First-principles data

| Formula | System | Functional | Remark | Nuclear quadrupole coupling constant C_Q of ¹⁷O [MHz] |
|---|---|---|---|---|
| melt-quenched amorphous InGaZnO$_{4}$ (quench rate 3 K/ps) | O atom (bonded to 1 In, 1 Ga and 1 Zn at 1.80 to 2.06 Å), melt-quench model no. 2, without defects | LAK on r2SCAN geometries | such values missed their lab check; a learned potential made the glass | 3.70 |